Computed values

Within DFT (PBEsol), the (11-20) surface of SbPbAsO6 (P312) (7.8 Å film) (remark: doubtful: it includes the strain energy of another functional's geometry) is found to have a specific surface energy of 0.9 J/m^2.

Within RPBE, ordered HgSe0.5Te0.5 (11-20) (R3m) (4.6 Å thick film) (remark: doubtful: it includes the strain energy of another functional's geometry) is found to have a specific surface energy of 0.0 J/m^2.

Within MEAM (force field), the (001) surface of Al (Fm-3m) (8.1 Å film) is found to have a specific surface energy of 0.8 J/m^2. As measured, Al (Fm-3m) has a mean surface energy of 0.98 J/m² (crystal-vapor).

Within MACE-MPA-0 (machine-learned potential), delafossite AgInO2 (11-20) (R-3m) (8.2 Å thick film) is found to have a specific surface energy of 0.8 J/m^2.

Within DFT (PBE), Cd2HgSeTe2 (010) (Imm2) (9.2 Å thick film) is found to have a specific surface energy of 0.2 J/m^2.

The (10-10) surface of wurtzite HgTe (P63mc) (16.0 Å film) was studied in r2SCAN+D4 (remark: doubtful: it includes the strain energy of another functional's geometry), where its specific surface energy equals 0.2 J/m^2.

MgInAlO4 (11-20) (R3m) (8.2 Å thick film) was studied in SevenNet-l3i5 (machine-learned potential), where its specific surface energy equals 1.1 J/m^2.

Within DFT-LDA, AgCuAl3 (11-20) (P3m1) (8.4 Å thick film) (remark: doubtful: it includes the strain energy of another functional's geometry) is found to have a specific surface energy of 1.1 J/m^2.

ZnSiP2 (11-20) (R3m) (5.7 Å thick film) was studied in DFT (PBEsol), where its specific surface energy equals 0.8 J/m^2.

Within DFT-LDA, LiSbF2Br2 (100) (Pmn21) (5.9 Å thick film) (remark: doubtful: it includes the strain energy of another functional's geometry) is found to have a specific surface energy of 0.3 J/m^2.

LaMn2Ge2 (101) (I4/mmm) (11.3 Å thick film) was studied in DFT (PBEsol), where its specific surface energy equals 1.7 J/m^2.

Within DFT (PBEsol), scheelite-type PbWO4 (001) (14.9 Å thick film) is found to have a specific surface energy of 0.3 J/m^2.

MgCd2Se3 (10-10) (P63mc) (7.5 Å thick film) was studied in revPBE (remark: doubtful: it includes the strain energy of another functional's geometry), where its specific surface energy equals 0.3 J/m^2.

Y5Ru2 (001) (C2/c) (7.1 Å thick film) was studied in DFT (PBE) (remark: doubtful: it includes the strain energy of another functional's geometry), where its specific surface energy equals 1.3 J/m^2.

Within DFT (PBEsol), Li2PdO2 (010) (Immm) (3.8 Å thick film) (remark: doubtful: it includes the strain energy of another functional's geometry) is found to have a specific surface energy of 0.7 J/m^2.

Within PET-MAD-S 1.6+D3(BJ) (machine-learned potential), wurtzite ZnS (11-20) (5.7 Å thick film) is found to have a specific surface energy of 0.7 J/m^2.